Calculated properties

| crystal | space group | case | method | remark | calculated largest spacing between adjacent energy levels near the Fermi level [eV] | calculated HOMO-LUMO gap [eV] |
|---|---|---|---|---|---|---|
| MgCd6ZnSe8 | I-4m2 | - | revM11 | - | 6.123 | 6.123 |
| Hg2SnGeAs4 | I-4 | neutral Ge vacancy, 32-atom cell | revM11 | doubtful | 0.608 | 0.608 |